DFT results

crystal, symmetry, case, method, remark, result
(2×1) phase of H-covered Si(001), -, "reaction SiCl2(g) + H* → SiHCl2* (insertion in a surface bond) at a surface Ge atom next to Si, surface supercell of 2.36 nm²", r2SCAN+rVV10, not checked against measurements, adsorption energy of the reactant before it reacts (negative values mean binding) -0.64 eV; reaction energy from separated reactants to product -2.17 eV
a-InGaZnO4, -, "O atom (bonded to 2 In and 1 Zn at 2.04 to 2.10 Å), quenched structure 5, no defects", r2SCAN, such values missed their lab check; a learned potential made the glass, ¹⁷O QCC (C_Q) 3.83 MHz; quadrupole asymmetry parameter η 0.42
IrAl, Pm-3m, "P migration by the interstitial mechanism, under 1 bar each of PH3 and H2, as if the solution stayed dilute and no compound formed", PBEsol + harmonic transition-state theory on rescaled r2SCAN geometries and vibrations, "not checked against measurements; the real crystal is probably full of vacancies, unlike this ideal one; the small cell strains the interstitial, raising its energy; the small cell strains the saddle, raising its energy", common logarithm of the permeability coefficient in atoms per metre per second at 100 °C -70.2; common logarithm of the permeability coefficient in atoms per metre per second at 400 °C -28.6; common logarithm of the permeability coefficient in atoms per metre per second at 800 °C -9.2
vacuum-separated ZrO2 (110) slab containing 12 cation planes and constructed from the cubic structure (space group Fm-3m), -, clean slab with symmetry constraints, r2SCAN+rVV10, the same calculation in HSE06 missed its lab check; keeps its phase only while its symmetry is held; the k-mesh can miss a band edge, E_vac − E_VBM(bulk) averaged over both surfaces 5.62 eV
breakdown of AlH(CH3)2Br already adsorbed on Al/Sc-terminated Al3Sc(111) into AlH(CH3)Br* and CH3*, -, -, rev-vdW-DF2, this method puts whole depositions too far uphill, reaction energy with each species adsorbed separately -0.02 eV
V_O in amorphous In-Zn-O (In:Zn = 1:3 at. ratio), -, "sample #6 (153 atoms), Fermi level at the CBM, relative to ½O2", HISS, a learned potential made the glass; not checked against measurements, "formation energy E^f[X^q] of the lowest-energy site, q = +2 2.58 eV; formation energy E^f[X^q] of the lowest-energy site, q = 0 2.96 eV"
amorphous HfO2 sandwiched between TaN(001) electrodes, -, Hf atom (bonded to 5 O at 2.02 to 2.81 Å and 1 N at 2.15 Å; 2.3 Å into the amorphous HfO2 from the electrode's outer plane) in a stack, PBEsol ΔSCF on r2SCAN geometries, "atoms' shifts narrowly missed their lab check; one small model of the interface; a final state screened by an electron from the metal, up to 1 eV under the poorly screened one; the oxide's binding energies are probably too high", "ΔEB(Hf 4f) relative to HfF4 vapor (solid referred to the Fermi level, vapor to the vacuum level) -8.97 eV"
[NbOCl2(OH)2(H2O)]⁻ anion in water, -, "distorted octahedral, S = 0", B3LYP-D4/C-PCM with no outer waters, -, maximum harmonic vibrational wavenumber 3828 cm-1